Simulation summary

1. rock salt AlN with Mg on 6.25% of the cation sites and W on 2.08% of the cation sites, stress-free, one quasi-random Al44Mg3WN48 cell: DFT (LDA) (remark: not checked against measurements) lattice constant a 4.036 Å
2. ferroelectric o-phase (Pca21) HfO2 (111) layer between two grounded Ru (0001) contacts, 6 cation planes thick, hcp Ru strained to fit the film, abrupt single-domain model, polarization counted from cubic fluorite, with 1 O added for each outermost cation at its top interface, polarized toward the top interface: PBEsol with a finer k-mesh on r2SCAN+rVV10 geometries (remark: not checked against measurements; includes any change in the interface's reconstruction) energy change from the stoichiometric interface (relative to O2 at 0 K, uncorrected) -2.58 eV per O added
3. SiHCl2 adsorbed on (111)-oriented, Ni/Si-terminated NiSi after predeposition of 7.8 Ni atoms per nm², 1.16 nm² cell: rev-vdW-DF2 (remark: this method missed its lab check on clean surfaces; an adsorbed state may be short-lived) formation energy (against HCl(g), SiH4(g) and H2(g)) -3.45 eV, change in adsorption energy from the clean surface (positive if weaker) -0.79 eV
4. adsorbate-free GaN(10-10), ordered monolayer of the thiol C12H10S (R-SH → RS* + H*, R = biphenyl-4-yl, H* on a surface anion), 4.06 molecules per nm², 2 per cell: optB88-vdW on rev-vdW-DF2 geometries (remark: not checked against measurements) reaction energy per molecule (from the uncoated surface and the gas, negative if favourable) -3.69 eV
5. Si(111) surface with every top-layer atom capped by a single Cl, one impact of a neutral 50 eV Ar atom, incident along the normal, aimed at a point 0.1 Å from the highest Si atom, on a line that passes 0.10 Å from Cl 2.1 Å above the top and 0.10 Å from Si at the top, slab at 0 K: r2SCAN molecular dynamics (remark: the slab is thin for this impact; one trajectory, not a mean) kinetic energy of the atoms that stay (at the run's end, after 328 fs) 3.88 eV, gain in potential energy (at the run's end, after 328 fs) 12.92 eV, energy carried off by the damping that stands for the surrounding solid (at the run's end, after 328 fs) 31.56 eV
6. HfO2 in the tetragonal P42/nmc structure with Lu replacing 6.25% of the cations, charge-balanced by vacancies on 1.56% of the O sites, clamped to the polar phase's (001) plane at -2% biaxial strain, in its own lowest orientation, one quasi-random Hf30Lu2O63 cell: DFT-r2SCAN (remark: not checked against measurements) mean optical permittivity 4.71
7. the reaction SiBrCH3* → SiCH3* + Br* on Si-terminated Mo5Si3(110): harmonic transition-state theory on r2SCAN+rVV10//rev-vdW-DF2 (remark: the same calculation in rev-vdW-DF2 missed its lab check on barriers) log10 of the forward rate constant in s⁻¹ (200 °C) 6.9, log10 of the forward rate constant in s⁻¹ (300 °C) 7.9, log10 of the forward rate constant in s⁻¹ (400 °C) 8.6, log10 of the backward rate constant in s⁻¹ (300 °C, per site at unit coverages) 2.6
8. amorphous InZnO_x (In/Zn = 1/2), Zn atom (bonded to 4 O; 2.62 Å from the defect) at interstitial H (charge +1; as a hydroxyl; nearest metals Zn at 2.5 Å, In at 2.6 Å, Zn at 2.6 Å, Zn at 2.6 Å and In at 3.0 Å): DFT-r2SCAN (remark: not checked against measurements; a learned potential made the glass; includes a lasting rearrangement of the glass; without the cell's charged background, about 0.2 eV higher per unit of positive charge; with the core hole its sign may differ) initial-state Zn 1s binding-energy shift (relative to its element's mean in the defect-free film) -0.20 eV, initial-state Zn 1s binding-energy shift (relative to the same atom without the defect) -0.16 eV
9. molybdenum phosphide (MoP) (No. 187), F bound to the P vacancy, F next to 6 Mo and 1 P, including the vacancy's formation, F taken from HF with release of H2, removed P referred to the pure element: PBEsol on rescaled r2SCAN geometries (remark: not checked against measurements) solution energy (without zero-point energy) 4.15 eV, solution energy (with zero-point energy from r2SCAN) 4.08 eV
10. 4H-silicon carbide, Ca-for-Si substitution (Ca_{Si}), 4H polytype, charge +1, spin 3/2, on the quasi-cubic site of Si, about Cs symmetry, nucleus: C with 4 Si at 1.88 to 1.89 Å, 2.86 Å from the atom with the most spin, mean of 2 alike: DD-PBE0 on HSE06 geometries (remark: a state with opposed spins is lower; the ground state is unsure) isotropic ¹³C hyperfine coupling a 4.33 MHz, axial ¹³C hyperfine coupling b (A∥ = a + 2b) 2.09 MHz, net spin on the atom (in its Voronoi cell) 0.056 electrons
11. O-vacancy defect near the interface between SiO2 and Ge(001), 0.5 Å into the amorphous SiO2 from interface 1, total charge +1, reaction: Si-H-Ge → Si-Ge + H on a nearby anion: r2SCAN + transition-state theory with a kT/h prefactor (remark: one path at one site in one model; not checked against measurements) log10 of the zero-point-corrected forward rate per second (at 125 °C) -8.4, log10 of the zero-point-corrected forward rate per second (at 400 °C) 0.6
12. the product complex of the gas-phase abstraction Ni(tmeda)Cl2 + O → Ni(CH3N(CH2)CH2CH2N(CH3)CH3)Cl2 + OH, triplet; tmeda: tetramethylethylenediamine: ωB97M-V//ωB97X-D3(BJ) (remark: not checked against measurements; spin-contaminated) enthalpy at 298 K relative to the separated reactants -131.5 kJ/mol
13. clean β-Ga2O3(010), ordered monolayer of the carboxylic acid C9H18O2 (R-COOH → RCOO* + H*, R = octyl, H* on a surface anion), 1.46 molecules per nm², 1 per cell: rev-vdW-DF2 number of gauche bonds in the tails 0 per cell, mean number of bonds to the surface 2 per molecule, mean bond length from the molecule's O to the surface's Ga 1.94 Å
14. TMS-functionalized α-cristobalite SiO2(101) with 2.4 O-TMS and 2.4 OH per nm², C atom (in C5H5F3O2; bonded to 3 F and C) of reacted trifluoroacetylacetone (enol) (turned into C6H8F3O2 (with CH3 from the slab, on Si)), coverage 0.61 per nm²: HSE06 ΔSCF on r2SCAN+rVV10 geometries (remark: not checked against measurements; one of several forms of this termination; other products may be lower) core-level C 1s binding-energy shift (relative to C bonded to 3 F and C in gaseous Htfac) -1.57 eV
15. wurtzite aluminum nitride (No. 186), B-for-Al substitution next to a Be-for-Al substitution (B_{Al}–Be_{Al}), charge 0, spin 1/2, about C1 symmetry, nucleus: B with 4 N at 1.60 to 1.67 Å, part of the defect, 1.6 Å from the atom with the most spin: r2SCAN on HSE06 geometries quadrupole coupling eQVzz/h of ¹¹B 0.33 MHz, net spin on the atom (in its Voronoi cell) -0.016 electrons
16. GaAs (F-43m), Se on As's site at the Ga core of the 90° Shockley partial, Burgers vector 1/6⟨112⟩, line along ⟨110⟩, glide plane (111), core structure: glide set, with the double-period reconstruction, one defect per 16.0 Å of line: DFT-r2SCAN distance from Se to its nearest atom (in the bulk, charge +1) 2.56 Å, Löwdin charge of Se (in the bulk, charge +1) 0.00 e
17. isolated slab with 6 metal-atom layers built from bulk P21/c ZrO2 in the (111) orientation, bare, doped with 1 Sr for Zr and 1 O vacancy per 49 Å² cell, dopants in the outermost cation layer: r2SCAN+rVV10 (remark: not checked against measurements) mean change on doping in the bond vectors of cation layer 1 (counted from the face near the dopants) 0.47 Å, mean change on doping in the bond vectors of cation layer 2 (counted from the face near the dopants) 0.19 Å, mean change on doping in the bond vectors of cation layer 3 (counted from the face near the dopants) 0.06 Å, mean change on doping in the bond vectors of cation layer 4 (counted from the face near the dopants) 0.02 Å, mean change on doping in the bond vectors of cation layer 5 (counted from the face near the dopants) 0.01 Å, mean change on doping in the bond vectors of cation layer 6 (counted from the face near the dopants) 0.01 Å
18. adsorbed Nb monomer at a type-B step (triangular microfacet) on Pd(111): DFT-PBEsol (remark: the same calculation in r2SCAN+rVV10 missed its lab check on barriers; the adatom is metastable, as it's lower once it enters or rearranges the surface; the program warned about an electronic state) hopping barrier on the upper terrace 0.064 eV, hopping barrier along the step's foot 0.399 eV, barrier for descending the step by a hop, from its upper edge 1.423 eV, Ehrlich-Schwoebel barrier by a hop (descent saddle less terrace saddle) 1.360 eV, barrier for descending the step by exchange, from its upper edge 0.099 eV, Ehrlich-Schwoebel barrier by exchange (descent saddle less terrace saddle) 0.035 eV
19. polar orthorhombic (Pca21) Hf0.5Zr0.5O2, (101) film at -1% biaxial strain, one quasi-random Hf16Zr16O64 cell, uniform polarization reversal with the polar and spacer layers swapping roles: DFT-PBEsol (remark: the same calculation in r2SCAN+rVV10 missed its lab check; real films switch at far lower fields) intrinsic coercive field from the path's steepest slope (forward) 12.6 MV/cm, intrinsic coercive field from the path's steepest slope (backward) 14.2 MV/cm
20. amorphous InGaZnO4 with a low mass density of 5.24 g cm⁻³, Ga atom (bonded to 5 O; to 4 O without the defect; 3.96 Å from the defect) at an O vacancy holding two H (charge 0; as two H on metals; the missing O was bonded to 1 In, 1 Ga and 1 Zn; nearest metals Ga at 1.7 Å, Zn at 2.0 Å, In at 2.6 Å, Zn at 3.0 Å and In at 3.6 Å): LAK on r2SCAN geometries (remark: such values missed their lab check; a learned potential made the glass; includes a lasting rearrangement of the glass; the sign means little, as η is near 1) quadrupole coupling C_Q of ⁷¹Ga -22.9 MHz
21. pristine Ru(0001) slab, band of the symmetric C-H stretch of CH2 bonded to C and Zn (one mode per cell) at the reacting site before the step ZnEt* → Zn* + Et* (earlier: ZnEt2 dissociates at its bond to Et), 1.0 nm² cell: rev-vdW-DF2 (remark: not checked against measurements) infrared intensity (per cell, field normal to the surface) 4.1 km/mol
22. pristine copper (100) substrate, C atom (bonded to 3 H and Si; one of 3 alike) of intact adsorbed SiMe3Cl, coverage 0.99 per nm²: RPBE ΔSCF on r2SCAN+rVV10 geometries (remark: its lab check passed, but had no case like this; the hole is probably overscreened in this small cell) core-level C 1s binding energy (from the Fermi level, calibrated to one measured line) 284.61 eV
23. Pca2₁ Hf0.5Zr0.5O2 with La on 6.25% and Ta on 6.25% of the cation sites, (001) film at +2% biaxial strain, one quasi-random Hf14Zr14La2Ta2O64 cell, uniform polarization reversal with the polar and spacer layers swapping roles: DFT (LDA) (remark: the same calculation in r2SCAN+rVV10 missed its lab check; real films switch at far lower fields) intrinsic coercive field from the path's steepest slope (forward) 26.8 MV/cm, intrinsic coercive field from the path's steepest slope (backward) 28.0 MV/cm
24. IrAl (No. 221), vacancy-mediated Mg diffusion, on Al's site, paired with a vacancy of Al: optB86b-vdW on r2SCAN geometries (remark: not checked against measurements; activation energies built on it missed their lab check) migration barrier (in all three dimensions) 2.54 eV, top of the highest hop in which the guest moves (above the lowest guest-vacancy pair) 2.54 eV
25. β-Si3N4(10-10) with 4.5 NH2 and 4.5 NH per nm², band of the symmetric N-H stretch of hydrogen-bonded NH2 bonded to Si (6 modes per cell) at the reacting site before the step N-H* + HfCl4 → N-HfCl3* + HCl, 1.3 nm² cell: r2SCAN+rVV10 (remark: such values missed their lab check in r2SCAN+rVV10; rough for a hydrogen-bonded group) anharmonic wavenumber (Morse estimate) 3253 cm-1
26. Si2H6* → SiH3SiH2* + H* over Si-terminated TaSi2(10-12) in the presence of 7.9 CH3O per nm², 1.53 nm² cell: harmonic transition-state theory on RPBE//rev-vdW-DF2 (remark: the layer has a lower arrangement that the search missed; the surface itself rearranges; counts from the reactant's rearranged layer; the top may be too high, as its layer is in a higher form than the reactant's; the search may have missed a lower arrangement of the layer; may include a further rebuilding of the surface; the barrier may be far too high, as the top wasn't joined to the reactant; any barrier to entering the layer is left out; no saddle, as the path falls straight to the products) log10 of the reaction probability per collision from the gas (300 °C, if the layer doesn't block it) -16.5
27. pristine tungsten (110) substrate, C atom (in CF; bonded to F, and to 4 W of the surface) of reacted CF3 (split into CF (on W) and 2 × F (on W)), coverage 0.88 per nm²: r2SCAN on r2SCAN+rVV10 geometries (remark: other products may be lower) Bader charge of C (ground state) -0.41 e, Bader charge of C (with the core hole, counting its charge) -0.74 e, adsorbate's gain of Bader electrons with the core hole (which overstates the charge transfer) 1.07
28. post-reaction complex for the gas-phase ligand metathesis Pt(CH3)2F4 + Al(CH3)3 → Pt(CH3)3F3 + Al(CH3)2F, singlet: PW6B95-D3(BJ)//ωB97X-D3(BJ) (remark: not checked against measurements) enthalpy at 298 K relative to the separated reactants -387.1 kJ/mol
29. stibnite Sb2S3 (Pnma), Ta on Sb's site, on the 4c site with 5 S neighbours at a mean 2.70 Å: DFT-HSE06 distance from the Ta atom to its nearest neighbour, S (charge +2) 2.33 Å, displacement of the Ta atom from the lattice site (charge +2) 0.26 Å, distance from the Ta atom to its nearest neighbour, S (charge +1) 2.43 Å, displacement of the Ta atom from the lattice site (charge +1) 0.23 Å, distance from the Ta atom to its nearest neighbour, S (charge -1) 2.36 Å, displacement of the Ta atom from the lattice site (charge -1) 0.26 Å
30. bare (001)-oriented monoclinic ZrO2 surface, ordered monolayer of the sulfonic acid C18H38O3S (R-SO3H → RSO3* + H*, R = octadecyl, H* on a surface anion), 3.73 molecules per nm², 1 per cell: r2SCAN+rVV10 on rev-vdW-DF2 geometries (remark: not checked against measurements; the surface may rebuild to a lower form) reaction energy per molecule (from the uncoated surface and the gas, negative if favourable) -4.52 eV
31. bare Ag(111), ordered monolayer of the phosphonic acid C11H23O3P (R-PO(OH)2 → RPO3H* + ½ H2, R = undec-10-enyl), 3.97 molecules per nm², 2 per cell: optB88-vdW on rev-vdW-DF2 geometries (remark: not checked against measurements) reaction energy per molecule (from the uncoated surface and the gas, negative if favourable) -2.43 eV
32. amorphous InZnO_x (In/Zn = 1/1), O atom (neighbours Zn at 2.03 Å (which has 4 O), Zn at 2.03 Å (4 O), In at 2.12 Å (5 O), In at 2.21 Å (5 O)), defect-free, quenched sample 7, 1 eV broadening, energy scale calibrated to ZnO's measured peak: r2SCAN with half a core hole (remark: such values missed their lab check; a learned potential made the glass) onset of the O K-edge absorption (where the cross-section reaches 0.25 Mb) 531.21 eV, centroid of the O K-edge absorption (over 528 to 548 eV) 538.46 eV, peak energy of the O K-edge absorption (1st of 3 peaks) 534.8 eV, peak energy of the O K-edge absorption (2nd of 3 peaks) 538.6 eV, peak energy of the O K-edge absorption (3rd of 3 peaks) 542.9 eV